First-principles data

(110) cubic InP surface (F-43m), film 10.5 angstroms in thickness | HSE06@PBE | IP 5.58 eV; vs experimental value: ionisation energy 5.69 eV ((110) face, photothreshold)
ordered W0.5Mo0.5N (Pmm2) | LDA+SOC | average DOS within approximately ±0.4 eV of the Fermi level 0.542 states/eV per atom
(10-10) Mo2Nb surface (P-3m1), film 10.5 angstroms in thickness | WC (remark: doubtful: it includes the strain energy of another functional's geometry) | surface energy per unit area 2.65 J/m^2
Bi2Te3 (R-3m), sheet, 3 layers | r2SCAN+D4 | calculated E_g (direct) 0.647 eV; vs experimental value: bulk Bi2Te3 (R-3m): smallest direct gap 0.18 eV
Sc2Ge2S5, sheet | RPBE | IP 6.00 eV
IrMn3, thin (0001)-oriented layer, thickness ≈ 8 Å, Al substituted for the outermost Mn | r2SCAN | work function φ 4.72 eV
(010) ordered Ta0.5Nb0.5P surface (Pc), film 14.1 angstroms in thickness | PBEsol | work function φ 4.07 eV
(001) eta-Sn4Au surface (Ccce), film 13.3 angstroms in thickness | rev-vdW-DF2 | calculated band-gap energy 0.00 eV